Calculations on IrPTe [P2₁3, No. 198] with LAK yield a conduction-band effective mass of 1.06 m₀.
Calculations on CdBr3 [C2] with HSE06 (remark: without LO-TO splitting) yield a highest Γ-point phonon frequency of 195 1/cm.
Calculations on In₇N₃Sb₄ [R3, No. 146] (at 2 GPa) with PET-OMAD-S (machine-learned potential) yield a min. optical phonon freq. at Γ (imag. as negative) of 34.02 1/cm.
Calculations on SrPt₂Zn₃ [P6/mmm, No. 191] with PBEsol yield an electronic DOS in a window of about ±0.2 eV centered on the Fermi energy of 0.352 states/eV per atom, an arithmetic mean of the Voigt and Reuss shear moduli of 44.83 GPa, an E_Hill of 118.1 GPa, an elastic modulus C11 of 144.9 GPa, an elastic modulus C12 of 62.96 GPa and an elastic modulus C13 of 91.01 GPa.